Simulation summary

## CrMnFe in P3m1
DFT (r2SCAN) results
magnitude of e²qQ/h at the Mn site: 4.99 MHz
highest nuclear quadrupole resonance frequency of manganese: 1.50 MHz
principal EFG component V$_{zz}$ at the Fe site: -0.29 ×10²¹ V/m²
EFG asymmetry parameter η at the Fe site: 0.00

## Sn$_{4}$VHf in I4/mcm, No. 140
DFT (r2SCAN) results
magnitude of e²qQ/h at the V site: 3.06 MHz
highest nuclear quadrupole resonance frequency of vanadium: 0.656 MHz
principal EFG component V$_{zz}$ at the Sn site: -20.6 ×10²¹ V/m²
EFG asymmetry parameter η at the Sn site: 0.21

## Ir$_{2}$NiV in P4/mmm, No. 123
DFT (r2SCAN) results
magnitude of e²qQ/h at the Ni site: 2.35 MHz
highest nuclear quadrupole resonance frequency of nickel: 1.18 MHz

## Sb$_{2}$AsTe in R-3m, No. 166
r2SCAN+rVV10 results
magnitude of e²qQ/h at the As site: 19.1 MHz
highest nuclear quadrupole resonance frequency of arsenic: 9.57 MHz
principal EFG component V$_{zz}$ at the Te site: 8.14 ×10²¹ V/m²
EFG asymmetry parameter η at the Te site: 0.00